DFT results

* Ti2SeS (Imm2, No. 44): DFT-r2SCAN avg. Fermi velocity v_F 2.336 10⁵ m/s